DFT results

Formula; Symmetry; Method; Volume [Å³/atom]
MgAl2SnP4; I-4; DFT-r2SCAN; 22.6